{"compound": "zinc-blende GaAs", "space_group": "F-43m", "system": "Cl on As's site, net spin 1 μB at charge +1 and 0 μB at charge 0", "method": "r²SCAN", "remark": "one charge is never the lowest (negative U); this method missed its lab check", "(+/0) CTL above the VBM [eV]": 0.73, "(+/0) CTL below the CBM [eV]": 0.23}
{"compound": "4H-silicon carbide", "space_group": "P63mc, no. 186", "system": "defect pair of Si-site Ga and a C-on-Si antisite (GaSi–CSi), 4H host, one h and one k site of the Si sublattice, 0 charge state, spin-1/2, near-Cs symmetry", "method": "PBEsol on HSE06 geometries", "total net spin on carbon atoms [electrons]": 0.89, "total net spin on gallium atoms [electrons]": 0.04, "total net spin on silicon atoms [electrons]": 0.07}